First-principles data

Task: estimate the r2SCAN+rVV10 result for tetragonal CaAg2SiTe4 (I-42m, #121).
Answer: 4d orbital population per Ag atom (occupied states) 9.9, occupied Ag 4d band center relative to the valence band maximum -3.86 eV, 3p orbital population per Si atom (occupied states) 2.5, 5s orbital population per Te atom (occupied states) 1.8, occupied Te 5s band center relative to the valence band maximum -11.11 eV and 5p orbital population per Te atom (occupied states) 4.7